Computed values

When K3MgTi7O16 (space group P1) is calculated with r2SCAN+U, the computed band gap E_g is 0.8 eV.